Calculated properties

Experimentally, BaCl2 (Pnma) has a cohesive energy of 305.5 kcal/mol, or 4.416 eV per atom.
Task: estimate the diffusion Monte Carlo on cohesion (with LDA's fixed nodes) result for fluorite-type barium dichloride.
Answer: DMC cohesive energy 4.54 eV/atom

Task: estimate the diffusion Monte Carlo on cohesion (with LDA's fixed nodes) result for CsSrI3 (Pnma).
Answer: DMC cohesive energy 3.23 eV/atom

Q: What does diffusion Monte Carlo on cohesion (with LDA's fixed nodes) give for MgBe4CN2 (R-3m)?
A: The DMC cohesive energy is 4.89 eV/atom.

Task: estimate the diffusion Monte Carlo on cohesion (with LDA's fixed nodes) result for Li₃Sb (trilithium antimonide) (Fm3̄m, no. 225).
Answer: DMC cohesive energy 2.57 eV/atom

As measured, SiS2 (Ibam) has a cohesive energy of 4.21 eV per atom (heats of formation).
Q: What does diffusion Monte Carlo on cohesion (with LDA's fixed nodes) give for HP3-silicon(IV) sulfide?
A: The DMC cohesive energy is 4.28 eV/atom.

When Sb2O5 (C2/c) is measured, the cohesive energy is 4.2 eV per atom.
Task: estimate the diffusion Monte Carlo on cohesion (with LDA's fixed nodes) result for Sb₂O₅ (diantimony pentoxide) (C2/c, no. 15).
Answer: DMC cohesive energy 4.28 eV/atom

When BaSO4 (Pnma) is measured, the cohesive energy is 2929 kJ/mol (298 K, enthalpy of atomisation at 298.15 K).
Task: estimate the diffusion Monte Carlo on cohesion (with LDA's fixed nodes) result for BaSO₄ (barium sulphate) (P4/nmm, no. 129).
Answer: DMC cohesive energy 5.01 eV/atom

Q: What does diffusion Monte Carlo on cohesion (with LDA's fixed nodes) give for AlAsS₃ (C2/m, no. 12)?
A: The DMC cohesive energy is 3.68 eV/atom.